Simulation summary

HSE06 + spin-orbit coupling gives Cu2O5Sr2 (Pbam) a ni at 300 K of 9.1e+16 per cm³, a ni at 600 K of 5.1e+18 per cm³ and a ni at 900 K of 3e+19 per cm³.
HSE06 + spin-orbit coupling predicts that GeIr2Se5 (P2/m) has a ni at 900 K of 1e+17 per cm³.
r²SCAN + spin-orbit coupling gives AgCu(BF4)2 (P-3m1) (remark: The undoped crystal's own electrons and holes change the coefficient by 10 μV/K or more up to 10¹⁹ per cm³ at 600 K and up to 10²⁰ at 900 K, and the second set's often at heavier doping and lower temperature too. Those values, of which some even have their sign reversed, hang on the gap, and on giving electrons and holes the same relaxation time. r2SCAN usually makes a gap too narrow. HSE06 gives these bands a gap of 3.28 eV; The holes are so heavy that they may hop rather than move in bands, which the calculation assumes) a ni at 900 K of 8.8e+17 per cm³.
HSE06 + spin-orbit coupling predicts that Ag3PO4 (C2/c) has a ni at 900 K of 2.3e+15 per cm³.
r²SCAN + spin-orbit coupling predicts that Ag2AlGaSe4 (I-4) has a ni at 900 K of 1.2e+16 per cm³.
HSE06 + spin-orbit coupling gives S6ScY3 (P21/m) a ni at 900 K of 9.4e+14 per cm³.
r²SCAN + spin-orbit coupling predicts that InSe3 (P1) (remark: The undoped crystal's own electrons and holes change the coefficient by 10 μV/K or more up to 10¹⁹ per cm³ at 900 K, and the second set's often at heavier doping and lower temperature too. Those values, of which some even have their sign reversed, hang on the gap, and on giving electrons and holes the same relaxation time. r2SCAN usually makes a gap too narrow. HSE06 gives these bands a gap of 1.40 eV) has a ni at 600 K of 2.5e+16 per cm³ and a ni at 900 K of 8.6e+17 per cm³.
r²SCAN + spin-orbit coupling gives MgHg2CdS4 (I-42m) (remark: The undoped crystal's own electrons and holes change the coefficient by 10 μV/K or more up to 10¹⁸ per cm³ at 900 K, and the second set's often at heavier doping and lower temperature too. Those values hang on the gap, and on giving electrons and holes the same relaxation time. r2SCAN usually makes a gap too narrow. HSE06 gives these bands a gap of 1.74 eV) a ni at 600 K of 4.4e+14 per cm³ and a ni at 900 K of 3.7e+16 per cm³.
HSE06 + spin-orbit coupling predicts that FeSi-type RhSn has a ni at 300 K of 4.9e+20 per cm³, a ni at 600 K of 5.7e+20 per cm³ and a ni at 900 K of 6.9e+20 per cm³.
r²SCAN + spin-orbit coupling gives AsBaBiCa2 (P4mm) a ni at 900 K of 2.4e+16 per cm³.
r²SCAN + spin-orbit coupling predicts that CuN3 (I41/amd) (remark: The undoped crystal's own electrons and holes change the coefficient by 10 μV/K or more up to 10¹⁸ per cm³ at 900 K, and the second set's often at heavier doping and lower temperature too. Those values hang on the gap, and on giving electrons and holes the same relaxation time. r2SCAN usually makes a gap too narrow. HSE06 gives these bands a gap of 2.03 eV) has a ni at 600 K of 2.7e+15 per cm³ and a ni at 900 K of 2.5e+17 per cm³.
HSE06 + spin-orbit coupling gives cubic perovskite Cl3PbRb (Pm-3m) a ni at 900 K of 2e+15 per cm³.
r²SCAN + spin-orbit coupling gives Ag2MgSSe3Si (Cm) a ni at 900 K of 1.3e+16 per cm³.
HSE06 + spin-orbit coupling predicts that Ag2BeGeSe4 (I-4) has a ni at 900 K of 1.3e+15 per cm³.
HSE06 + spin-orbit coupling predicts that MgNaSb (P4/nmm) has a ni at 900 K of 1.9e+16 per cm³.
HSE06 + spin-orbit coupling predicts that BeMgP4Sn2 (I-4) has a ni at 900 K of 8.9e+14 per cm³.